Calculated properties

Formula	Space group	System	Functional	Remark	Result
loss of one O atom from adsorbed HCHO to the Rh(111) surface, leaving CH$_2$* and O*, at a CH$_2$CHCH$_2$ precoverage of 3.0 per nm²	-	1.01 nm² cell	harmonic transition-state theory on RPBE//rev-vdW-DF2	any barrier to entering the layer is left out	log10 of the reaction probability per collision from the gas (300 °C, if the layer doesn't block it) -14.0
intermediate of the gas-phase protolysis WH2Cp2 + PH3 → WH2(PH2)Cp + CpH	-	singlet, whose only reacting bonds are the old W-C and the new W-P	ωB97X-D3(BJ)	-	H-C distance (bond that the reaction forms) 2.47 Å; H-C Mayer bond order (bond that the reaction forms) 0.10
non-crystalline In–Ga–Zn oxide with [In]:[Ga]:[Zn] = 1:3:2	-	O atom (bonded to 1 In, 1 Ga and 1 Zn; 3.42 Å from the defect) at interstitial H (charge +1; as a hydroxyl; nearest metals Ga at 2.4 Å, In at 2.6 Å, Ga at 2.7 Å, Zn at 2.9 Å and Ga at 3.2 Å)	LAK on r2SCAN geometries	such values missed their lab check; a learned potential made the glass	quadrupole coupling C_Q of ¹⁷O 4.98 MHz
Si$_3$N$_4$/Al$_{0.25}$Ga$_{0.75}$N structure with polar interfaces	-	N atom (bonded to 1 H at 1.02 Å and 2 Si at 1.69 to 1.72 Å; 2.8 Å from the defect's centre; 2.8 Å into the amorphous Si3N4 from the interface at the metal face (0001) of Al0.25Ga0.75N) at an N dangling bond (backed by two Si and one Ga) (charge -1; 1.1 Å into the amorphous Si3N4 from the interface at the metal face (0001) of Al0.25Ga0.75N) in a stack	PBEsol ΔSCF on HSE06 geometries	atoms' shifts narrowly missed their lab check; one small model of the interface; includes this model's interface dipole	core-level N 1s binding-energy shift (relative to the mean line inside the Al0.25Ga0.75N without the defect) -0.35 eV; initial-state part of the N 1s shift (relative to the mean line inside the Al0.25Ga0.75N without the defect) -1.18 eV; final-state (screening) part of the N 1s shift (relative to the mean line inside the Al0.25Ga0.75N without the defect) 0.83 eV
monoclinic Ga$_2$O$_3$	-	germanium-nitrogen pair ($\mathrm{Ge_{Ga}}$–$\mathrm{N_{O}}$), in its lowest form at each charge	r2SCAN	its two charges lie on unlike sites or axes; not checked against measurements	transition level above valence band (+1/0) 1.02 eV; pressure coefficient of the transition level's height above the valence band (+1/0) 2 meV/GPa; pressure coefficient of the transition level's depth below the conduction band (+1/0) 43 meV/GPa
zinc-blende GaAs	-	oxygen-silicon pair ($\mathrm{O_{As}}$–$\mathrm{Si_{Ga}}$), charge +2, Cs symmetry	HSE06 at r2SCAN's lattice	-	bond length O-Si (at the defect, 64-site cell, one k-point) 1.628 Å
hydroxylated m-HfO$_2$(-111) with 2.3 terminal and 2.3 bridging OH groups per nm²	-	reaction O-H* + Cu(dmap)2 → O-Cu(dmap)* + Hdmap (first ligand exchange; dmap = 1-dimethylamino-2-propoxo), 1.31 nm² cell	r2SCAN+rVV10	this method missed its lab check on barriers	activation barrier (from the adsorbed state) 0.22 eV; transition-state energy (relative to the separated reactants) -1.98 eV; reverse barrier (from the adsorbed products) 0.60 eV
amorphous SiO$_2$ surface with 4.1 OH groups per nm²	-	band of the antisymmetric C-H stretch of CH3 bonded to N (mixed with the antisymmetric C-H stretch of CH3 bonded to C; the higher in wavenumber of 2 such; 2 modes per cell) at the reacting site before the step (O)2Hf(NEtMe)2* + H2O → (O)2Hf(NEtMe)(OH)* + HNEtMe (earlier: Hf(NEtMe)4 binds at O-H and loses NEtMe as HNEtMe, then the grafted group loses NEtMe as HNEtMe to another O-H), 1.5 nm² cell	r2SCAN+rVV10	such values missed their lab check in r2SCAN+rVV10; one small patch, and a learned potential made the glass	harmonic wavenumber of the band's lowest mode 3083 cm-1; harmonic wavenumber of the band's highest mode 3100 cm-1; harmonic wavenumber (as seen by a field normal to the surface) 3100 cm-1; harmonic wavenumber (as seen by a field parallel to the surface) 3094 cm-1
BAs (F-43m) with S on 3.12% of the As sites (1.1×10²¹ cm⁻³)	-	periodic array of neutral dopants, at the undoped r2SCAN lattice	r2SCAN	not checked against measurements	change from spin-orbit coupling in the Fermi level's depth in the band (undoped host with as many electrons in rigid bands) 0.000 eV
amorphous ternary oxide containing indium and zinc in a mole ratio of 1 to 1	-	O atom (bonded to 4 Zn; 3.97 Å from the defect) at an O vacancy with one H 2.3 Å away (charge -1; as H on metal; the missing O was bonded to 1 In and 3 Zn; the metals nearest to the vacant site are In at 1.5 Å, Zn at 1.7 Å, Zn at 1.9 Å, Zn at 2.4 Å and Zn at 3.4 Å)	r2SCAN	such values missed their lab check; a learned potential made the glass; it may ionize in a larger cell; metals trap two of the electrons, and in HSE06 such forms are almost never as stable as charge +1	quadrupole coupling C_Q of ¹⁷O 2.09 MHz; field-gradient asymmetry η 0.11
bare Cu(110)	-	ordered monolayer of the thiol C8H18S (R-SH → RS* + ½ H2, R = octyl), 5.58 molecules per nm², 1 per cell	BEEF-vdW on rev-vdW-DF2 geometries	not checked against measurements	work function of the uncoated surface 4.64 eV
gaseous CF3CH2CF3	-	name: 1,1,1,3,3,3-hexafluoropropane	G0W0@ωB97X-D3(BJ)//ωB97X-D3(BJ)	not checked against measurements	binding energy of occupied level 17 (counted from the highest, with levels of like energy grouped) 38.8 eV; binding energy of occupied level 18 (counted from the highest, with levels of like energy grouped) 41.4 eV
sapphire (Al$_2$O$_3$)	-	carbon-zirconium pair ($\mathrm{C_{Al}}$–$\mathrm{Zr_{Al}}$), charge -1, spin 1/2, about C1 symmetry, nucleus: Zr with 7 O at 1.91 to 2.82 Å and 1 C at 2.24 Å, part of the defect, 2.24 Å from the atom with the most spin	HSE06	this charge is never the stable one; the isotropic part is numerically unsure by about 3 MHz; the isotropic part lacks core polarization	isotropic ⁹¹Zr hyperfine coupling a -19.7 MHz
dissociation step *CH$_3$N(CH)CH → *CH$_3$NCH + *CH on the (110) facet of RuAl terminated by both Al and Ru	-	-	r2SCAN+rVV10//rev-vdW-DF2	the same calculation in rev-vdW-DF2 missed its lab check; the slab's lower magnetic state isn't used	activation barrier from the adsorbed reactant 0.52 eV
Zn4SeS3	P-43m	Al on Zn's site, an ordered alloy, in the growth that favours it most, with chemical potentials relative to the elements of -0.28 eV for Al and 0 eV for Zn	r2SCAN with HSE06 band edges	not checked against measurements	formation energy with Fermi level at valence band top (charge +1) -1.79 eV; formation energy with Fermi level at valence band top (charge -1) 4.52 eV; formation energy with Fermi level in mid gap -0.28 eV
amorphous ternary oxide containing gallium and zinc in a mole ratio of 1 to 1	-	O atom (neighbours Ga at 1.94 Å (which has 4 O), Zn at 2.01 Å (4 O), Zn at 2.04 Å (4 O), Ga at 2.14 Å (4 O); 2.61 Å from the defect) at an O vacancy (charge 0; the missing O was bonded to 3 Ga; nearest metals Ga at 1.6 Å, Ga at 1.7 Å, Ga at 2.4 Å, Zn at 3.0 Å and Zn at 3.4 Å)	r2SCAN with a full core hole	such values missed their lab check; a learned potential made the glass	shift of the onset of the O K-edge absorption (relative to the same atom without the defect) -0.16 eV; shift of the centroid of the O K-edge absorption (relative to the same atom without the defect) -0.17 eV
AsH$_3$ on defective single-layer MoS$_2$ (unsupported), with 1 in 16 S sites of the top S layer vacant	-	coverage 0.72 per nm², intact	ωB97M-V//r2SCAN+rVV10	not checked against measurements	adsorption energy (negative if bound) -0.32 eV
grain boundary diffusion of Bi along the Σ5 (210)[001] symmetric tilt grain boundary in fcc Ir	-	-	PBEsol	the same calculation in r2SCAN missed its lab check	activation energy including any defect formation (along [001]) 3.35 eV; activation energy including any defect formation (along [1-20]) 3.74 eV; activation energy in the easiest direction minus the bulk's -0.49 eV; activation energy in the easiest direction minus the bulk's, plus the segregation energy -2.95 eV
amorphous ternary oxide containing indium and zinc in a mole ratio of 1 to 5	-	In atom (bonded to 6 O; 3.47 Å from the defect) at an O vacancy (charge +2; the missing O was bonded to 4 Zn; nearest metals Zn at 2.0 Å, Zn at 2.1 Å, Zn at 2.3 Å, Zn at 2.5 Å and Zn at 3.3 Å)	r2SCAN	not checked against measurements; a learned potential made the glass; includes a lasting rearrangement of the glass; without the cell's charged background, about 0.2 eV higher per unit of positive charge; with the core hole its sign may differ	initial-state In 1s binding-energy shift (relative to its element's mean in the defect-free film) -0.37 eV; initial-state In 1s binding-energy shift (relative to the same atom without the defect) 0.16 eV
Al2O3 on GaN(0001)	-	O atom (bonded to 3 Al at 1.79 to 1.85 Å; 2.5 Å from the defect's centre; 1.0 Å into the amorphous Al2O3 from the interface at the N face (000-1) of GaN) at an N vacancy (charge +3; 0.9 Å into the GaN from the interface at the N face (000-1) of GaN) in a stack	r2SCAN ΔSCF on HSE06 geometries	atoms' shifts narrowly missed their lab check; one small model of the interface; the glass has partly ordered	core-level O 1s binding-energy shift (relative to the mean line inside the amorphous Al2O3 without the defect) 1.83 eV
SrTiO$_3$ with an amorphous structure	-	reaction Ti-O + H2 → Ti-H + H-O of one molecule with one Ti-O bond, at one 1.74 Å bond picked as typical, with the attacked Ti bonded to 5 O, and the leaving O to 1 Ti and 3 Sr at angles of 111°, 127° and 142° to the bond	r2SCAN on r2SCAN+rVV10 geometries	not checked against measurements; a learned potential made the glass; other bonds change too; the search is unsure in glasses with a metal	energy of the molecule beside the bond before it reacts (relative to the free gas and the empty glass) 0.64 eV
M-phase (P21/c) HfO$_2$ (001) film with 6 layers of metal ions and vacuum on both sides	-	2×1 cell, bare, doped with 2 Dy for Hf and 1 O vacancy per 53 Å² cell, dopants in the second cation layer	r2SCAN+rVV10	not checked against measurements; includes a lasting rearrangement of the host; the k-mesh can miss a band edge; 4f levels left out	ionisation energy (face near the dopants) 8.03 eV; ionisation energy (far face) 7.42 eV; electron affinity (face near the dopants) 3.99 eV; electron affinity (far face) 3.37 eV; calculated band gap (counting any surface states) 4.05 eV
4H-SiC	P6$_3$mc, no. 186	substitutional vanadium impurity at the silicon site neighboring a fluorine interstitial defect, 4H polytype, charge -2, spin 1, on the hexagonal site of Si, about Cs symmetry, nucleus: C with 3 Si at 1.83 to 1.84 Å and 1 V at 2.03 Å, 2.03 Å from the atom with the most spin	PBEsol on HSE06 geometries	-	isotropic ¹³C hyperfine coupling a -10.5 MHz; axial ¹³C hyperfine coupling b (A∥ = a + 2b) 0.89 MHz; net spin on the atom (in its Voronoi cell) 0.025 electrons
Bi$_3$SbTe$_6$	R-3m, no. 166	ruthenium interstitial defect ($\mathrm{Ru_{i}}$), an ordered alloy	r2SCAN+rVV10	the spin is unsure; a lower state may be missing	unpaired electrons (charge +2) 0.0; unpaired electrons (charge +1) 1; unpaired electrons (charge 0) 2; unpaired electrons (charge -2) 0.0; local moment on the Ru atom (charge +1, in its PAW sphere) 0.50 μB; local moment on the Ru atom (charge 0, in its PAW sphere) 1.04 μB